r²SCAN run on Ti substituting for Si at the coincidence interface of tetragonal MoSi2(110) with Ta-terminated WC-type TaN(0001), substituting on the most compressed Si site, one solute atom per 0.71 nm², matched at 4:9 surface cells, rotated by 0.1°, TaN strained by 2.8% and 2.5% (remark: not checked against measurements; an idealized interface, with no sites tried inside the TaN) finished: impurity segregation energy with respect to a substitutional lattice site in bulk MoSi₂ (negative if bound) = 0.03 eV
optB86b-vdW on r2SCAN geometries run on NbB2 (P6/mmm), Mo migration by the interstitial mechanism (remark: not checked against measurements) finished: activation energy for migration within the (001) plane = 2.10 eV, 3D migration barrier = 2.38 eV, formation energy of the highest transition state for Mo migration, referenced to bulk Mo = 11.60 eV, energy of the true interstitial relative to the lowest-energy configuration, in which it occupies a host site = 1.65 eV, Em for the direct interstitial mechanism, solute never residing on a host site = 0.45 eV
r2SCAN+rVV10 run on bare Ir(111) surface, Cu atom (in C5H7CuO2; bonded to 2 O, and to 3 Ir of the surface) of the adsorbed product of the step Cu(acac)2 → Cu(acac)* + acac*, coverage 0.98 × 10¹⁴ cm⁻² (remark: the product may have lower forms) finished: min. Cu-O bond distance = 1.91 Å, longest Cu–O bond length = 1.92 Å, distance from Cu to the nearest surface Ir atom = 2.49 Å, distance from Cu to the farthest surface Ir atom bonded to it = 2.66 Å, z coordinate relative to the highest non-hydrogen atom of the slab without adsorbate = 2.0 Å
RPBE//r2SCAN+rVV10 run on HfF4(100) with one added HfF4 unit, reaction Hf(C2H5)4* → Hf(C2H5)4(g) at the added Hf atom (originally bonded to 6 F), 1.52 nm² cell (remark: not checked against measurements) finished: etch product desorption energy = -0.54 eV
HSE06 on r2SCAN geometries run on amorphous In-Zn-O with In:Zn = 5:1, H atom (neighbours In at 1.81 Å (which has 4 O), In at 2.00 Å (5 O); nearest O at 2.56 and 2.73 Å) at an O vacancy with one H 2.8 Å away (charge -1; as H on metal; the missing O was bonded to 2 In and 1 Zn; the metals nearest to the vacant site are In at 1.8 Å, Zn at 1.9 Å, In at 2.5 Å, Zn at 2.7 Å and In at 3.6 Å) (remark: such values missed their lab check, which had only other elements; a learned potential made the glass; it may ionize in a larger cell; metals trap two of the electrons, and in HSE06 such forms are almost never as stable as charge +1) finished: ²H NMR quadrupolar coupling parameter C_Q = 0.076 MHz, EFG asymmetry parameter η = 0.06
r2SCAN+rVV10//rev-vdW-DF2 run on MoO₂Br₂(ads) → MoO₂Br(ads) + Br(ads) on Si-terminated Mo₃Si(110) at an Br precoverage of 7.4 nm⁻², slab area 1.35 × 10⁻¹⁴ cm² per cell (remark: the same calculation in rev-vdW-DF2 missed its lab check on clean surfaces' barriers; only an estimate, as no saddle converged; it binds differently on the clean surface) finished: transition-state energy relative to that on the clean surface, both referenced to the gas phase = 3.99 eV
HSE06 on r2SCAN geometries run on amorphous In-Ga-O with In:Ga = 1:5, O atom (of a hydroxyl; neighbours Ga at 1.86 Å (which has 4 O), In at 2.32 Å (4 O); H at 0.989 Å; 0.99 Å from the defect) at interstitial H (charge -1; as a hydroxyl; nearest metals Ga at 2.4 Å, In at 2.6 Å, Ga at 2.7 Å, Ga at 2.9 Å and Ga at 2.9 Å) (remark: such values missed their lab check; a learned potential made the glass; metals trap two of the electrons, and in HSE06 such forms are almost never as stable as charge +1) finished: C_Q (e²qQ/h) of ¹⁷O = 6.31 MHz, EFG asymmetry parameter η = 0.67
LAK on r2SCAN geometries run on amorphous mixed oxide of indium, gallium and zinc in the atomic proportions 5:1:3, H atom (neighbours Zn at 1.73 Å (which has 5 O), Zn at 2.03 Å (4 O); nearest O at 2.48 and 2.75 Å; H at 1.59 Å) at two interstitial H from a split H2 (charge 0; as one H on metal and a hydroxyl; the metals nearest to either H are Zn at 1.7 Å, Zn at 2.0 Å, In at 2.5 Å, In at 2.6 Å and In at 2.6 Å) (remark: such values missed their lab check, which had only other elements; a learned potential made the glass) finished: ²H NMR quadrupolar coupling parameter C_Q = 0.038 MHz, EFG asymmetry parameter η = 0.39
r2SCAN molecular dynamics run on pristine Mo(110) after an uptake of 4.8 S atoms nm⁻², recoil ejection of S from the surface, T = 0 K, cell area A = 0.84 nm², E_recoil = 6.297 eV, outward and ⊥ surface, outermost S bound to 3 substrate Mo atoms, single trajectory finished: local moment μ_S (within atomic spheres, t = 8.9 fs) = 0.00 Bohr magnetons, local moment μ_S (within atomic spheres, t = 19.91 fs) = 0.00 Bohr magnetons, local moment μ_S (within atomic spheres, t = 35.28 fs) = 0.67 Bohr magnetons, local moment μ_S (within atomic spheres, t = 52.91 fs) = 0.86 Bohr magnetons, local moment μ_S (within atomic spheres, t = 82.58 fs) = 1.00 Bohr magnetons
ωB97M-V/SMD//B3LYP-D4 run on second transition state in the aqueous cleavage of the Mo-N bond of MoO2(OH)-NHMoO2OH (a cluster model of the oxidised surface of a nitride of Mo) by HO2⁻ (keeping its O-O bond), 3 further explicit waters, etchant at 1 mol/L, a path on which the metal first binds the new group; at this point: H transfer finished: WBI of the Mo–N bond to the leaving group = 0.46, central Mo atomic charge (IAO) = 1.81 e, IAO partial charge of the leaving nitrogen atom = -0.94 e
rev-vdW-DF2 run on α-cristobalite SiO2(101) with 4.9 single silanols per nm², band of the Si-O stretch of OH bonded to Si (mixed with the bend of OH bonded to Si; motion of the slab's own bonds; 10 modes per cell) at the reacting site before the step O-H* + RuCpEt(CO)2 → O-Ru(C5H5)(CO)2* + C2H6, 1.6 nm² cell (remark: not checked against measurements) finished: out-of-plane IR intensity per cell = 710 km/mol
HSE06 on r2SCAN geometries run on amorphous In-Ga-O with In:Ga = 2:1, O atom (neighbours Ga at 1.80 Å (which has 4 O), Ga at 1.85 Å (4 O), In at 2.24 Å (6 O); 1.92 Å from the defect) at an O vacancy (charge +2; the missing O was bonded to 3 Ga; nearest metals Ga at 2.2 Å, Ga at 2.5 Å, Ga at 2.6 Å, Ga at 2.8 Å and Ga at 3.1 Å) (remark: such values missed their lab check; a learned potential made the glass; the structure isn't a minimum in HSE06) finished: C_Q (e²qQ/h) of ¹⁷O = -6.34 MHz, EFG asymmetry parameter η = 0.88
r²SCAN run on wurtzite GaN (P6₃mc, hexagonal), Re_Ga, q = +4 (remark: such values missed their lab check) finished: initial-state N 1s core-level binding energy shift relative to the pristine crystal, averaged over 3 atoms at 1.8 Å from the defect center (lower value of 2 inequivalent site types at that distance) = 3.19 eV, initial-state chemical shift of the nitrogen 1s binding energy, referenced to the perfect lattice, for the atom with the higher value of 2 distinct kinds lying 1.8 Å from the centre of the defect = 3.31 eV, initial-state chemical shift of the nitrogen 1s binding energy for one atom 3.2 Å from the centre of the defect, referenced to the perfect lattice = 1.64 eV
HSE06 on r2SCAN geometries run on amorphous mixed oxide of indium, gallium and zinc in the atomic proportions 2:3:1, O atom (bonded to 1 In and 2 Ga; 3.66 Å from the defect) at interstitial H (charge +1; as a hydroxyl; nearest metals Zn at 2.3 Å, Ga at 2.6 Å, In at 2.6 Å, In at 2.7 Å and Ga at 2.9 Å) (remark: such values missed their lab check; a learned potential made the glass) finished: C_Q (e²qQ/h) of ¹⁷O = 4.96 MHz
PBE0-D3(BJ) on r2SCAN+rVV10 geometries run on BSG (Si₃₀B₈O₇₂, B:Si = 4:15), one CO2 molecule, at one cell's bottleneck, in a ring of 7 Si, 3 B and 10 O atoms, centred 2.44 Å from the nearest atom of the undisturbed glass, closest contact C to O 2.69 Å (remark: not checked against measurements; the glass is a bond-switching model) finished: permeation activation energy EP (maximum along the most favorable pathway through the glass, measured from the free gas) = 0.27 eV, diffusion energy barrier ΔE_diff (top of the easiest pathway through the glass, with the lowest-energy site as zero) = 0.68 eV
B3LYP-D4/C-PCM run on the third transition state in the aqueous cleavage of the Zr-O bond of Zr(OH)3-OZr(OH)3 (a cluster model of ZrO2) by H3PO4, 1 further explicit water, etchant at 1 mol/L, a path on which the metal first binds the new group; at this point: Zr-O forms finished: Zr-O bond distance (bond to the leaving group) = 2.143 Å, imaginary-mode frequency νi (magnitude) = 73 cm⁻¹, forming Zr–O bond distance = 3.092 Å, forming bond–leaving group bond angle = 95 deg